Computed values

formula & system & theory & remark & thermodynamic transition level ε(+1/0) relative to the 4H-SiC valence band maximum [eV] \\
\hline
O vacancy with added N near the interface of nitrided SiO2 on the polar faces of 4H-SiC & interface 1, 4H-SiC(0001) (Si face) against nitrided a-SiO$_{2}$, site 0.9 Å into the SiO$_{2}$ & HSE06 & one site in one model; its rebonding leaves an atom further out short of a bond; this method missed its lab check & 0.04 \\